r²SCAN+rVV10 predicts that rhombohedral Co3Sn2AgIn2 intermetallic (R3m) (on the lattice of Co3Ni2AgIn2) has a net magnetic moment μ of 0.21 μB per atom.

DFT (r2SCAN) gives orthorhombic niobium carbide Nb2C3 (Cmcm) a volume per atom of 10.2 Å³ per atom.